ordered TaAs0.5P0.5 (P-6m2, #187) by SevenNet-l3i5 (machine-learned potential) -> bulk modulus B0 149 GPa
AuCoAs2 (P-3m1) by r2SCAN (remark: doubtful: it includes the strain energy of another functional's geometry) -> E_form 0.0 eV/atom
Cd6SeS5 (P31m, #157) by PBEsol -> atomic volume 25 A^3/atom
Ni, (001) surface, d_slab = 8.7 Å by PBEsol (remark: doubtful) -> net spin moment 0.7 Bohr magnetons per atom
Cd2STe (R3m), (11-20) surface, 6.7 Å film by rSCAN -> calculated band-gap energy 1.8 eV
zinc blende ZnS (F-43m, #216), substitutional N impurity at the S site (N_S), substitution level 1/16 by LDA (remark: doubtful) -> ΔE_sub 2.3 eV
MoNi, (001) slab, ~11 Å thick ({001} of the parent tetragonal lattice), outermost Mo replaced by Nb by PBE -> net spin moment 0.0 Bohr magnetons per atom
ordered SnSe1.25S0.75 (Cm, #8), 2D sheet, layer count 2 by PBE+D3(BJ) -> cleavage energy 0.4 J/m2
ordered SnS0.2Se1.8 (P3m1, #156), substitutional Sb impurity at the Se site (Sb_Se) (site 8 of 9), substitution level 1/27 by PBE+D3(BJ) -> ΔE_sub 1.5 eV
MnP-type IrSi (Pnma, #62), (001) surface, d_slab = 6.3 Å by PBE (remark: doubtful: it includes the strain energy of another functional's geometry) -> surface energy σ 2.3 J/m2
ordered Hf0.5Ti0.5O2 (I-4m2, #119) by HSE03 -> calculated direct gap Eg,dir 3.713 eV
FeCoNi, (010) slab, roughly 9 angstroms thick, using the ordered phase's crystallographic axes by r2SCAN -> net spin moment 1.8 Bohr magnetons per atom